LDA gives perovskite SrHfO3 with 2 N substituting for O and 1 O vacancy per 8 formula units (zero-stress geometry in P1, lowest-energy atomic arrangement found, axes chosen so that a_pc ≤ b_pc ≤ c_pc) (remark: not checked against measurements; includes local shifts around the defects) a mean polar displacement of Hf along a of 0.009 Å, a mean polar displacement of Hf along b of 0.005 Å, a mean polar displacement of Hf along c of 0.014 Å and an ionic polarization from formal charges of 4.0 μC/cm².